Calculated properties

With r2SCAN, we obtain for the Σ3 (112)[1-10] symmetric tilt CSL boundary in CsCl-type NiAl with Al substituted by Co (Γ = 1/0.80 atoms/nm²) (remark: not checked against measurements; may not be fully relaxed) a segregation energy at the most stable site, relative to a substitutional site in bulk NiAl (negative = favorable segregation) of -0.29 eV.